According to PBEsol, substitutional lithium (Li_C) in diamond (C) (charge +1, 2 unpaired electrons, Li relaxed off the site) (remark: from a small supercell, whose images affect the defect strongly; rough, as a distortion around the defect is nearly unstable) has a spring constant for stretching between lithium and each of the 3 closest carbon atoms adjacent to it or to its initial position of 14.2 eV/Å² and a longitudinal spring constant between lithium and its 4th nearest carbon atom among the neighbors of its relaxed and initial positions of 1.7 eV/Å².